Compound	Space group	Functional	Remark	Excess enthalpy over a mechanical mixture of I4/m Fr3ScF6 and I4/m Cs3ScF6 [meV/atom]
tetragonal ScCs2FrF6	I4/m, No. 87	DFT-HSE06	doubtful: it includes the strain energy of another functional's geometry	6.763